At the DFT (r2SCAN) level, a Ba<sub>Si</sub> center in 4H-SiC (P6<sub>3</sub>mc) (on the 2a site with 4 C neighbours at a mean 1.88 Å) (remark: this charge state isn't settled) shows a Bader charge on Ba for defect charge state q = +2 of 1.31 e.
At the HSE06-D3(BJ)//r2SCAN+rVV10 level, the etch step (*O)SiCl3 + HCl(g) + H2O(g) → *OH + H2O(g) + SiCl4(g) (HCl breaking the last Si-O back bond, with H2O as the proton's relay; once the site has reacted with 1 HCl) on α-quartz SiO<sub>2</sub>(0001) surface with 9.7 geminal OH groups per nm² (1.44 nm² cell) (remark: not checked against measurements) shows an E<sub>rxn</sub> (non-interacting products minus non-interacting reactants) of 0.07 eV, a reaction energy from separated reactants to adsorbed products of -0.60 eV and an E<sub>des</sub> (both gaseous products together) of 0.67 eV.
According to DFT (PBEsol), (In,Nb)-codoped HfO<sub>2</sub> in the non-polar Pbcn phase, with In on 3.12% and Nb on 3.12% of cation sites (stress-free, one quasi-random Hf30InNbO64 cell) (remark: not checked against measurements) has a shortest edge length of the pseudo-cubic unit cell of 4.902 angstrom, a median of the three pseudocubic lattice parameters of 5.199 angstrom and a longest edge of the pseudocubic cell of 5.719 angstrom.
According to r2SCAN + defect scattering theory, interstitial Re in Re2Al (I4/mmm) (remark: not checked against measurements; a host atom left its site as it relaxed) has a direction-averaged residual resistivity per atomic percent in the dilute limit of 40.8 μΩ cm per at.%, a Δρ<sub>0</sub>,a/c in the dilute limit of 35.1 μΩ cm per at.% and a specific residual resistivity along the c axis (dilute limit) of 52.3 μΩ cm per at.%.
At the PBEsol ΔSCF on r2SCAN+rVV10 geometries level, a surface W atom (bonded to 10 W, and to 2 C of the adsorbate; 0.1 Å above the adsorbate-free surface's top heavy atom; one of 2 alike) beside the adsorbed product of the step RuCp2 → Ru(C5H5)* + C5H5* on bare W(110) slab (coverage 0.88 per nm²) (remark: its lab check passed, but had no case like this; the product may have lower forms) shows a W 4f7/2 core-level binding energy relative to E<sub>F</sub> (calibrated against one experimental peak) of 31.29 eV and an E<sub>B</sub>(W 4f7/2) − E<sub>B</sub>(substrate W 4f7/2) of -0.10 eV.
At the HSE06 at r2SCAN's lattice level, the S<sub>O</sub>-Si<sub>Hf</sub> associate in baddeleyite-type HfO<sub>2</sub> (charge 0, at a 4-fold site of O, C1 symmetry) shows an average distance between the defect Si atom and 2 neighboring O atoms of 1.679 angstrom.
According to r2SCAN+rVV10 with PBEsol's Born charges and ε∞, CaTiO<sub>3</sub> (perovskite, 8 f.u.) with Ta-for-Ti substitution (×2) and Ca vacancy (×1) (lowest arrangement found, stress-free, space group P1, pseudocubic axes a ≤ b ≤ c, single domain at 0 K and fixed strain) (remark: this method missed its lab check; the cell is polar, so this may be a frozen ferroelectric's response; r2SCAN+rVV10 overestimates undoped CaTiO3's permittivity) has a large-signal ε<sub>r</sub> (E ∥ b, ±1 MV/cm) of 102, an induced dipole moment per unit volume along b at 1 MV/cm (dielectrically stiffer sense) of 8.62 μC/cm2, a W<sub>st</sub> (1 MV/cm, E ∥ b, stiffer sense) of 4.01 J/cm³, a b-axis polarisation at 1 MV/cm relative to zero field (softer sense) of 9.32 μC/cm2 and a dielectric energy density at 1 MV/cm applied in the more easily polarised sense of the b axis of 4.40 J/cm³.
At the HSE06 on r2SCAN geometries level, the Ia-3 phase of In<sub>2</sub>O<sub>3</sub> with lutetium incorporated at 3.12% of its indium sites (9.5×10²⁰ dopants per cm³) (periodic array of neutral dopants, site beside 6 O, at the undoped r2SCAN lattice, site symmetry 2, no spin-orbit coupling) (remark: not checked against measurements; another form is close in energy, and other methods may prefer it) shows a host-band free-carrier count per dopant of 0.00 and a calculated energy gap between the highest occupied and lowest unoccupied bands of the doped cell on the k-point mesh of 2.669 eV.